Calculated properties

Task: estimate the r2SCAN+SOC result for orthorhombic VRhPt4 (No. 36).
Answer: μ_orb of Rh (spins ∥ a) 0.016 Bohr magnetons, m_orb(V) for M ∥ c 0.036 Bohr magnetons and m_orb(Rh) for M ∥ c 0.000 Bohr magnetons

Q: What does r2SCAN+SOC give for tetragonal Fe2NiAu (No. 123)?
A: The m_orb(Fe) for M ∥ c is 0.059 Bohr magnetons, the m_orb(Ni) for M ∥ c is 0.036 Bohr magnetons, the μ_orb of Fe (spins ∥ a) is 0.057 Bohr magnetons and the μ_orb of Ni (spins ∥ a) is 0.041 Bohr magnetons.

Task: estimate the r2SCAN+SOC result for Ti4CrBi2 (I4/mcm).
Answer: m_orb(Bi) for M ∥ c 0.008 Bohr magnetons and μ_orb of Bi (spins ∥ a) 0.006 Bohr magnetons

Q: What does r2SCAN+SOC give for V4WMn5 (P4/mmm)?
A: The m_orb(W) for M ∥ c is 0.007 Bohr magnetons and the W orbital moment for magnetization along [110] is 0.016 Bohr magnetons.